Simulation summary

compound & case & theory & remark & result \\
\hline
amorphous HfO2 with 6.7 OH per nm² & N atom (bonded to H, N and C; donating an H bond to O) of intact adsorbed benzotriazole, coverage 0.84 per nm² & PBEsol ΔSCF on r²SCAN+rVV10 geometries & not checked against measurements; one small patch, and a learned potential made the glass & core-level N 1s binding-energy shift (relative to N bonded to H, C and N in gaseous benzotriazole) -1.24 eV \\
amorphous SiO2 bearing 4.1 OH groups per square nanometer & N atom (in C5H15N2Si; bonded to 2 C and Si) of the adsorbed product of the step O-H* + SiMe2(NMe2)2 → O-SiMe(NMe2)2* + CH4, adsorption density 0.69 nm⁻² & HSE06 ΔSCF on r²SCAN+rVV10 geometries & not checked against measurements; one small patch, and a learned potential made the glass; the surface is metastable, as it has a lower form; the product may have lower forms & N 1s XPS chemical shift vs. N bonded to 2 C and one Si in gas-phase BDMADMS 0.29 eV \\